{"formula": "Mg2Sr2LiN3", "sg": "P63/mmc, #194", "xc": "the RPA on formation and cohesion (on PBEsol's orbitals)", "cohesive energy E_coh from ACFDT-RPA [eV per atom]": 3.40, "ACFDT-RPA formation energy [eV per atom]": -0.70}
{"formula": "Ti2Si", "sg": "I4/mcm, #140", "xc": "the RPA on formation and cohesion (on PBEsol's orbitals)", "cohesive energy E_coh from ACFDT-RPA [eV per atom]": 5.02}
{"formula": "CdSr2As2", "sg": "Cmc21, #36", "xc": "the RPA on formation and cohesion (on PBEsol's orbitals)", "cohesive energy E_coh from ACFDT-RPA [eV per atom]": 2.98}
{"formula": "SrPd", "sg": "Cmcm", "xc": "the RPA on formation and cohesion (on PBEsol's orbitals)", "cohesive energy E_coh from ACFDT-RPA [eV per atom]": 3.11, "ACFDT-RPA formation energy [eV per atom]": -0.59}